Calculated properties

Crystal	Space group	System	Functional	Remark	Result	measured
GeS₂Se₂Sn	Pm	two-dimensional crystal, 1 layer	r²SCAN+D3(BJ)	doubtful	electron affinity 5.72 eV	-
CHfN₂Zr₂ (001)	Immm	9.8 Å film	r²SCAN+rVV10	-	density of states within about 0.2 eV of the Fermi level 0.378 states/eV per atom	-
TaSi2	-	(0001) film, about 11 Å thick, with Ti for the outermost Ta	GGA-PBE	-	mean distance to the nearest neighbour 2.583 Å; height between the outermost atoms 8.838 Å; distance from a replaced site to the nearest atom of the rest of the film 2.560 Å	-
CoHfNiSi₂	I4̄m2	-	PBE+rVV10L	-	density of states within about 0.2 eV of the Fermi level 0.746 states/eV per atom	-
AsClTi	P3m1	under -1% of biaxial strain in the (0001) plane	PBE+D3(BJ)	-	theoretical widest gap near the Fermi level 0.381 eV; theoretical gap between filled and empty levels 0.381 eV	-
zinc blende CdTe (110)	-	6.9 Å film	PET-OMAD-S+D3(BJ) (machine-learned potential)	-	surface energy 0.49 J/m2	-
SSe₃Zr₂	Cm	two-dimensional crystal, 2 layers	DFT-LDA	-	ionization energy 5.81 eV	-
AlIn₃O₆	R3	neutral O interstitial, 40-atom cell	HSE06@PBE	-	theoretical widest gap near the Fermi level 2.807 eV; theoretical gap between filled and empty levels 2.807 eV	-
Ni	Fm-3m	-	LAK	-	theoretical band gap 0.00 eV	band gap 0 eV (a metal, no gap)
AlGa₃N₃P	Cm	-	DFT-LDA	doubtful: the gap is so narrow that the bands may be crossed or inverted	theoretical band gap 0.03 eV	-
cuprite (Cu₂O)	-	(111) surface, 7.4 Å film	GGA-PBEsol	-	surface energy 0.92 J/m2	-
cubic ReO3	Pm-3m	-	GGA-PBEsol	-	density of states within about 0.4 eV of the Fermi level 0.217 states/eV per atom	-